DFT results

arsenic hop from Si(III) to Si(IV) across oxygen bridge 24 (Si–O–Si angle 152°) at a rough interface between (001) silicon and SiO2 / HSE06 (CP2K, on relaxed structures) / formation energy relative to the atom in crystalline Si 4.37 eV